Simulation summary

crystal; symmetry; functional; Hund's coupling J in the frontier d bands by constrained RPA [eV]; ratio of the cost of moving an electron between two ions to its orbitals' spread by hopping; ratio U/W of the frontier d bands by constrained RPA; repulsion U in the frontier d bands by constrained RPA [eV]
K2NbSe3; #193; constrained RPA (on r2SCAN's bands without spin); 0.23; 1.12; 1.56; 1.9